Computed values

crystal  case  functional  remark  intensity-weighted mean harmonic frequency [cm-1]
OH-terminated α-cristobalite SiO2(101) with 4.9 single Si-OH groups per nm²  band of the O-H stretch of weakly hydrogen-bonded OH bonded to Si (the higher in wavenumber of 2 such; 2 modes per cell) at the reacting site before the step O-H* + Hf(MeCp)2Me(OMe) → O-Hf(MeCp)2Me* + MeOH, A_cell = 1.6 nm²  rev-vdW-DF2  such values missed their lab check in r2SCAN+rVV10  3622